Formula	Symmetry	System	Method	Remark	Result
TiPtAl	P6_3/mmc, no. 194	-	r2SCAN meta-GGA	-	ρ 9.75 g cm⁻³; formation energy with respect to competing phases 9 meV/atom; cohesive energy 5.64 eV/atom; density of states at the Fermi energy 0.48 per eV per atom
LiSc2Po2Te2	R-3m	-	r2SCAN+rVV10	-	volume per atom 29.1 Å3/atom
ZnInAlSe4	R3m, no. 160	-	r2SCAN+rVV10	-	ρ 5.06 g cm⁻³; formation energy with respect to competing phases 86 meV/atom; cohesive energy 3.47 eV/atom
MgRhSn	Pnma	-	DFT (PBEsol)	-	volume per atom 20.0 Å3/atom
Te–Sn defect in Si (thickness 1.9 µm, doping 2e14 cm⁻³)	-	-	VASP (PBE, full mesh)	-	energy of the first level measured from the valence-band edge 0.551 eV; depth of the last level below the bottom of the conduction band 0.334 eV; base-10 logarithm of the dark current density -17.4 A/cm²
(10-12) IrB2 surface	P6_3/mmc, no. 194	-	r2SCAN+rVV10	-	surface energy γ 1.89 J/m^2
CuScO2 doped to 10^20.05 cm⁻³ with calcium, grown at 1100 °C in 10^0 bar of hydrogen with anion and copper shares of 0.68 and 1 respectively, and subsequently annealed at 875 °C	-	-	HSE06 defect energies in mass-action equilibrium	hydrogen from H2 or its compound with the anion, whichever gives it the lower chemical potential; in holes, at the solubility limit	base-10 logarithm of the doping limit per cm³ 19.20
CeAc2O4S	R-3m, no. 166	ion: O, by: vacancy	the learned potential PET-OMat (on structures that it relaxed and DFT didn't)	-	vacancy-mediated O migration barrier (MLIP) 0.21 eV
ErNi2Ge2	I4/mmm, no. 139	-	r2SCAN meta-GGA	-	volume per atom 15.6 Å3/atom
BiSF	P2_1/m, no. 11	-	r2SCAN+rVV10	-	magnetic moment 0.00 μ_B/atom
InCl3	R-3c	-	r2SCAN+rVV10	-	theoretical electronic band gap 2.67 eV
PdSb2F14	P-1	(001) surface	r2SCAN+rVV10	-	ionization potential (semilocal DFT) 9.69 eV; semilocal EA 9.09 eV